Sr2Ni3, (100) film, ca. 8 Å thick by DFT-PBEsol -> length of lattice vector a 5.050 Å, length of lattice vector b 9.175 Å, mean NN distance 2.570 Å, vertical distance between the top and bottom atoms 7.102 Å